First-principles data

PBEsol gives tetragonal In₅LiS₄Se₄ [P4̄2m] a calculated band gap of 1.07 eV.
r²SCAN gives Ca2PbCl6 [P-31c] a calculated band gap of 4.72 eV.
WC gives Ga2Al3PAs4 [Imm2] a hole mass (harmonic mean over directions) of 0.198 m_e.
r²SCAN gives tetragonal Ni₂Si₂V [I4/mmm] a net magnetic moment of 0.22 μB/atom.
r²SCAN gives hexagonal AlAu₂Zr [P6₃/mmc] (biaxial ε∥ = -0.8%, (0001) plane) a volume of 18.3 Å³/atom.
PBEsol+DMFT gives orthorhombic MnSi₆ [Cmcm] (lattice parameters set to MnAl₆ values) a largest lasting moment of a d shell in the paramagnet of 0.959 μB, a largest instantaneous moment of a d shell of 2.162 μB and a mass enhancement of the quasiparticles of 1.580.
r²SCAN predicts that monoclinic Cd₃Mg₂SSe₃Te [Cm] has a formation energy of -1.00 eV/atom.
v2-sregTM gives rhombohedral Ba₂BiO₆Ta an onset of strong absorption (10 per μm) of 3.336 eV, a reflectance at 589 nm of 18.30 %, a refractive index at 589 nm of 2.495, an extinction coefficient at 589 nm of 0.000, a refractive index at 193 nm of 1.825 and an extinction coefficient at 193 nm of 1.385.
LDA gives tetragonal CuNi₂Zr₃ [P4/mmm] a density of states within about 0.2 eV of the Fermi level of 1.236 states/eV per atom.
PET-OMat-S (machine-learned potential) predicts that Ti4NiAg [P4/mmm] has a volume of 16.0 Å³/atom.
PBEsol predicts that cubic Bi₁₂HfO₂₀ [I23] (biaxial ε∥ = +2.4%, (001) plane) has a volume of 16.6 Å³/atom.
PBEsol gives monoclinic Cl₈Hg₂K₂Pd [C2/m] a hole mass (harmonic mean over directions) of 2.579 m_e.
r²SCAN gives bcc iron [Im3̄m] a bulk modulus of 186 GPa. In experiments on Fe (Im-3m), the bulk modulus is 167 GPa (298 K).
PBEsol gives hexagonal InRhU [P6̄2m] a formation energy of -0.21 eV/atom.
MACE-MPA-0 (machine-learned potential) predicts that monoclinic Cd₂PbSe₄Zn [Cm] (biaxial ε∥ = -0.8%, (010) plane) has a volume of 30.1 Å³/atom.
vdW-DF3-opt2 predicts that cubic lithium orthoantimonate [P4̄3n] (remark: doubtful) has a hole mass (harmonic mean over directions) of 1.657 m_e.
RPA@PBEsol gives cubic MgMnPtRh [F4̄3m] (remark: doubtful: it includes the strain energy of another functional's geometry) a formation energy of -0.57 eV/atom.
PBEsol predicts that Ti5Ru3 [Im-3m] has a lowest optical phonon at the zone centre (negative if imaginary) of 162.2 cm⁻¹.
HSE06 predicts that rhombohedral Al₅AsP₂Sb₂ [R3m] (ordered R3m structure with 21% unlike-atom pairs) has an energy relative to the R3m order with 29% unlike pairs of -0.296 meV/atom.
r²SCAN gives tetragonal Al₂CoMn [P4/mmm] a density of states within about 0.2 eV of the Fermi level of 0.531 states/eV per atom, a mean Fermi velocity of 4.523 10⁵ m/s, a spin polarisation near the Fermi level of -11.77 % and a largest spin moment on one atom of 3.075 μB.
r²SCAN gives orthorhombic CuNiRu [Imm2] (7.5 GPa) a lattice constant a of 2.508 Å, a lattice constant b of 3.593 Å, a lattice constant c of 7.725 Å, a density of 10.65 g/cm³, a mean distance to the nearest neighbour of 2.508 Å and a shortest distance from Ni to its first shell of neighbours of 2.508 Å.
PBEsol predicts that tetragonal CoPd [P4/nmm] (remark: doubtful) has a magnetocrystalline anisotropy (positive for an easy axis) of -0.093 meV/atom and a magnetocrystalline anisotropy per volume (positive for an easy axis) of -1.186 MJ/m³.
HSE06 gives monoclinic O₇Y₅ [C2/m] (+3% [010] uniaxial strain) a density of states within about 0.4 eV of the Fermi level of 0.117 states/eV per atom, an energy relative to the unstrained cell of 9.187 meV/atom and a uniaxial stress, positive in tension of 7.163 GPa.
r²SCAN predicts that Co5Pt2PdNi2 [P4/mmm] has a density of states within about 0.2 eV of the Fermi level of 1.001 states/eV per atom, a spin polarisation near the Fermi level of -71.76 % and a largest spin moment on one atom of 2.082 μB.